## BaPRbS4 in Pnma
HSE06 results
computed Eg (direct): 3.28 eV
computed energy gap including spin-orbit interaction: 3.26 eV

## C8H6FNO in P2_1
HSE06 results
computed Eg (direct): 4.25 eV
computed energy gap including spin-orbit interaction: 4.05 eV

## Se4Sn3Sr in Pm
HSE06 results
computed Eg (direct): 0.95 eV
computed energy gap including spin-orbit interaction: 0.84 eV
computed minimum direct band gap with spin-orbit coupling: 0.91 eV

## Cm4Po3S4 in C2/m
HSE06 results
computed Eg (direct): 1.70 eV

## MnO6PdY2 in P2_1/c
HSE06 results
computed Eg (direct): 1.99 eV

## CsK2Tl3F6 in C2/m
HSE06 results
computed Eg (direct): 4.33 eV
computed energy gap including spin-orbit interaction: 4.16 eV
computed minimum direct band gap with spin-orbit coupling: 4.16 eV

## Cs2Pu3S6 in C2/m
r²SCAN+rVV10 results
computed Eg (direct): 0.07 eV
computed energy gap including spin-orbit interaction: 0.00 eV

## AuCl5Cs2 in I4mm
HSE06 results
computed Eg (direct): 2.06 eV
computed energy gap including spin-orbit interaction: 1.75 eV
computed minimum direct band gap with spin-orbit coupling: 2.08 eV